Simulation summary

Calculations on the reaction O-H* + RuCpEt(CO)2 → O-RuEt(CO)2* + CpH (RuCpEt(CO)2 = dicarbonyl(cyclopentadienyl)(ethyl)ruthenium) at a full inhibitor layer of acetic acid (bound by AcOH + OH* → C2H3O2* + H2O; 3.4 per nm²) on amorphous SiO2 with 4.1 OH per 100 Å² of surface (A = 1.45 nm², P = 10 Pa) with transition-state theory on HSE06-D3(BJ)//r²SCAN+rVV10 (remark: not checked against measurements; one patch of a glass that a learned potential made; the slab has a lower form; with estimated vibrations) yield a log10 of the net rate per site in s⁻¹, ignoring competing reactions (150 °C) of -24.3, a log10 of the net rate per site in s⁻¹, ignoring competing reactions (250 °C) of -20.0 and a log10 of the net rate per site in s⁻¹, ignoring competing reactions (350 °C) of -17.1.